DFT results

Q: What does HSE06 give for a (100)-oriented LaAuN surface (P4/nmm, no. 129) (film thickness 3.6 Å) (remark: doubtful)?
A: The N(E) within ~0.2 eV of EF is 0.159 states/eV per atom.

Q: What does TASK give for a (100)-oriented PtNi₂Ga surface (I4̄m2, no. 119) (film thickness 7.5 Å)?
A: The N(E) within ~0.2 eV of EF is 1.159 states/eV per atom.

Q: What does PBEsol give for the (001) surface of Hf2CoNi6 (C2/m) (17.8 Å film)?
A: The N(E) within ~0.2 eV of EF is 1.080 states/eV per atom, the degree of spin polarisation around EF is -18.01 % and the maximum spin magnetic moment on a single atom is 0.694 μB.

Q: What does r²SCAN+D4 give for a (001)-oriented pyrite-type LiO₂ surface (film thickness 12.0 Å)?
A: The N(E) within ~0.2 eV of EF is 0.351 states/eV per atom.

Task: estimate the r²SCAN-L result for Mg3Y3CuZn2 (P-62m).
Answer: N(E) within ~0.2 eV of EF 0.826 states/eV per atom

Q: What does r2SCAN give for a (001)-oriented Cu₅Zn₆ surface (Immm, no. 71) (film thickness 11.3 Å)?
A: The N(E) within ~0.2 eV of EF is 0.277 states/eV per atom.

Q: What does PBEsol give for a (001)-oriented Fe₆Co surface (I4/mmm, no. 139) (film thickness 9.8 Å)?
A: The N(E) within ~0.2 eV of EF is 0.878 states/eV per atom, the degree of spin polarisation around EF is -36.32 % and the maximum spin magnetic moment on a single atom is 2.925 μB.

Q: What does WC give for the (100) surface of Au3Sn4 (C2/m) (11.3 Å film)?
A: The N(E) within ~0.2 eV of EF is 0.383 states/eV per atom.

Task: estimate the PBEsol result for HfTiInN (P-3m1).
Answer: N(E) within ~0.2 eV of EF 0.406 states/eV per atom, VRH shear modulus G 98.91 GPa, E_VRH 243.9 GPa, C11 288.6 GPa, C12 87.11 GPa and C13 87.28 GPa

Q: What does r2SCAN give for CrTiSiN (R3m, no. 160)?
A: The N(E) within ~0.2 eV of EF is 0.547 states/eV per atom, the average vF is 3.440 10⁵ m/s, the degree of spin polarisation around EF is -6.59 % and the maximum spin magnetic moment on a single atom is 2.042 μB.

Task: estimate the PBEsol+SOC result for FeAs₄ (C2/m, no. 12).
Answer: N(E) within ~0.2 eV of EF 0.091 states/eV per atom

Q: What does HISS give for a (110)-oriented Y₄AgZn surface (P4/mmm, no. 123) (film thickness 12.5 Å)?
A: The N(E) within ~0.2 eV of EF is 0.891 states/eV per atom.

Q: What does r²SCAN+rVV10 give for a (100)-oriented TiPdNiAu surface (I4̄m2, no. 119) (film thickness 7.7 Å)?
A: The N(E) within ~0.2 eV of EF is 0.872 states/eV per atom.

Task: estimate the r2SCAN result for a (001)-oriented Ag₄Zn₂Ga₅ surface (C2/m, no. 12) (film thickness 6.3 Å) (remark: doubtful).
Answer: N(E) within ~0.2 eV of EF 0.391 states/eV per atom

Q: What does BLYP give for YPdBi2 (P4/nmm)?
A: The N(E) within ~0.2 eV of EF is 0.565 states/eV per atom.

Task: estimate the HSE06 result for a (111)-oriented Mg₆Ga₂N surface (Fm3̄m, no. 225) (film thickness 19.8 Å).
Answer: N(E) within ~0.2 eV of EF 0.332 states/eV per atom